Calculated properties

silanol-terminated SiO2 (α-cristobalite, (101) face) with 4.9 single ≡Si–OH sites per nm², N atom (in a molecule with no bond to the surface; bonded to 2 H and N; accepting an H bond from O, donating an H bond to O) of intact adsorbed Me2NNH2, surface coverage 0.61 nm⁻² by r²SCAN+rVV10 → bond length d(N-H) 1.02 Å, internuclear distance of the nitrogen-nitrogen bond 1.43 Å, H···A distance as acceptor A in O–H···A 1.74 Å, H···O hydrogen-bond length (as donor) 2.23 Å, perpendicular height above the outermost heavy atom of the adsorbate-free substrate 1.5 Å